First-principles data

crystal	symmetry	system	theory	remark	result
KHSe	R3m	-	DFT (LDA)	-	me* 0.29 m_0
rhombohedral intermetallic Sr2PdCu	R3m, No. 160	-	DFT-PBEsol	-	C13 10.17 GPa; C33 29.55 GPa; C44 5.76 GPa; Poisson's ratio νH in the Hill approximation 0.317; polycrystalline longitudinal sound velocity 2.960 km/s; polycrystalline transverse sound velocity 1.533 km/s
tetragonal intermetallic CoMn3Ni4	P4/mmm, No. 123	+2.4% axial strain in the [110] direction	DFT-PBEsol	not the ground state	atomic volume 10.6 Å3/atom
SnGe3Si6	Imm2	-	BEEF-vdW	-	atomic volume 22.8 Å3/atom
orthorhombic MgInNO	Pmc21, No. 26	-	mBJ	-	me* 0.27 m_0
orthorhombic In2GaBP4	Pmm2, No. 25	at the lattice parameters of In2GaBAs4	DFT-PBEsol	-	computed minimum direct band gap 0.210 eV
tetragonal intermetallic TaIr2Cu	I4/mmm, No. 139	-	DFT (r2SCAN)	-	ΔEf -0.49 eV per atom
trigonal ordered Sn0.25Si0.25Ge0.5	P3m1, No. 156	under 6 GPa	PET-OMat-S (machine-learned potential)	-	atomic volume 23.6 Å3/atom
trigonal ordered In0.25Al0.75P	P3m1, No. 156	-	PET-OMat-S (machine-learned potential)	-	frequency of the lowest Γ-point optical mode (negative values denote imaginary frequencies) 58.54 cm^-1
CsRb3HFBr2	Pm	-	EV93	-	me* 0.77 m_0
tetragonal Li3InAl2S6 (lithium indium aluminum sulfide)	I-4, No. 82	-	PET-MAD-S 1.6 (machine-learned potential)	-	atomic volume 20.8 Å3/atom
CdZn2In2O6	R3m	+1.5% biaxial strain in the (11-20) plane	SevenNet-0 (machine-learned potential)	without LO-TO splitting	maximum zone-center phonon frequency (no LO-TO splitting) 624 cm^-1
cubic intermetallic ZnRh2In	Fm-3m, No. 225	at the lattice parameters of LiRh2In	PBEsol+D3(BJ)-ATM	-	DOS near EF (about ±0.2 eV) 0.303 states/eV per atom
CsLaSeTe	R3m	-	PET-OMat-S (machine-learned potential)	-	frequency of the lowest Γ-point optical mode (negative values denote imaginary frequencies) 47.37 cm^-1
cubic ordered Mg0.75Hg0.25Se	P-43m, No. 215	+0.8% (111) biaxial strain	DFT-PBEsol	-	frequency of the lowest Γ-point optical mode (negative values denote imaginary frequencies) 39.56 cm^-1; direction-averaged lattice contribution to the thermal conductivity at room temperature 3.119 W/(m K); in-plane (⊥ c) lattice thermal conductivity at room temperature 3.105 W/(m K); lattice thermal conductivity κL along c at room temperature 3.149 W/(m K); average κL at room temperature (isotopically pure) 3.193 W/(m K)
rhombohedral NaLuTe2 (sodium lutetium telluride)	R-3m, No. 166	-	DFT-PBEsol	-	bulk elastic modulus 33 GPa